crystal	space group	system	functional	result
HfNbPtS6	P3m1, no. 156	[11-20] axis strained by +2%, remaining dimensions unchanged	rev-vdW-DF2	reflectance at 589 nm 42.88 %; refractive index n (λ = 589 nm) 4.050; Im(ñ) at 589 nm 1.691; refractive index n (λ = 193 nm) 2.051; Im(ñ) at 193 nm 1.661
Cs3WO8	I-42m, no. 121	-	DFT (r2SCAN)	reflectance at 589 nm 7.092 %; refractive index n (λ = 589 nm) 1.726; Im(ñ) at 589 nm 0.002; refractive index n (λ = 193 nm) 1.844; Im(ñ) at 193 nm 1.189
Hf3IrCu2Al3	P-62m, no. 189	at 12 GPa	DFT (r2SCAN)	reflectance at 589 nm 50.35 %; refractive index n (λ = 589 nm) 3.136; Im(ñ) at 589 nm 2.856; refractive index n (λ = 193 nm) 2.071; Im(ñ) at 193 nm 2.127
TaNiGe	P-62m, no. 189	-	DFT (r2SCAN)	reflectance at 589 nm 49.83 %; refractive index n (λ = 589 nm) 4.145; refractive index n (λ = 193 nm) 2.370; Im(ñ) at 193 nm 2.059
TiPdGe	Pnma, no. 62	biaxially strained by -1.5% in the (100) plane	DFT (r2SCAN)	reflectance at 589 nm 54.92 %; refractive index n (λ = 589 nm) 3.301; Im(ñ) at 589 nm 3.285; refractive index n (λ = 193 nm) 1.651; Im(ñ) at 193 nm 1.938
Mg3Y3PtCuAl	P-6, no. 174	-	DFT (r2SCAN)	reflectance at 589 nm 62.12 %; refractive index n (λ = 589 nm) 2.332; Im(ñ) at 589 nm 3.678; refractive index n (λ = 193 nm) 1.047; Im(ñ) at 193 nm 1.965
ZrTaNb	P3m1	-1.2% biaxial strain in the (0001) plane	DFT (r2SCAN)	reflectance at 589 nm 57.95 %; refractive index n (λ = 589 nm) 2.037; Im(ñ) at 589 nm 3.187; refractive index n (λ = 193 nm) 1.036; Im(ñ) at 193 nm 2.804
Ir3Al	I4/mcm, no. 140	at 10 GPa	DFT (r2SCAN)	reflectance at 589 nm 59.06 %; refractive index n (λ = 589 nm) 3.793; Im(ñ) at 589 nm 3.754; refractive index n (λ = 193 nm) 1.573; Im(ñ) at 193 nm 1.926